First-principles data

transition-state theory on optB88-vdW//r2SCAN+rVV10 (no better than guessing on published processes) gives the initial uptake of bis(ethylcyclopentadienyl)ruthenium after the inhibitor acetic acid (100 Pa; a full layer wherever it stays) on TiN(111), with a full layer of O in the places of the next N, and H on one O in three versus methylated amorphous SiO2 (a model of SiOCH), with 2.8 Si-CH3 and 1.4 OH per nm² (gas-phase precursor at a pressure of 10 Pa) (remark: r2SCAN+rVV10 missed its lab check on sticking probabilities; first steps on ideal surfaces, not a film's selectivity; one patch of a glass that a learned potential made; the slab may have a lower form; this approach missed its lab check on selectivity; uptake on oxidised TiN is rough) a log10 of the uptake rate on oxidised TiN over that on SiOCH (250 °C) of 9.1 and a log10 of the uptake rate on oxidised TiN over that on SiOCH (350 °C) of 6.8.